| formula | symmetry | method | result |
|---|---|---|---|
| alpha1-Cr₂P₂O₇ | C2/c | r2SCAN+U | computed band gap E_g 2.2 eV |
| Zr₁₂AlSn₃ | P4/mmm | DFT-r2SCAN | bare plasma frequency ω_pl 3.11 eV; root-mean-square Fermi velocity 3.08 ×10⁵ m/s; ρ_0λ product 17.4 ×10⁻¹⁶ Ω m²; minimum unscreened plasma frequency 2.77 eV; maximum Drude plasma frequency 3.26 eV; ρ_0λ along the best axis 16.0 ×10⁻¹⁶ Ω m² |
| C6H8N3O9PPb | P-1 | r2SCAN+rVV10 | mean Bader basin volume V_Bader of Pb 21.9 Å^3; mean Bader basin volume V_Bader of C 10.6 Å^3; mean Bader basin volume V_Bader of P 3.5 Å^3; mean Bader basin volume V_Bader of O 15.6 Å^3; mean Bader basin volume V_Bader of N 8.1 Å^3; mean Bader basin volume V_Bader of H 4.8 Å^3 |
| Rb2AcNpTe4 | P2/m | r2SCAN+rVV10 | minimum Np–Te interatomic distance 3.20 Å; minimum Ac–Te interatomic distance 3.32 Å; minimum Rb–Te interatomic distance 3.61 Å |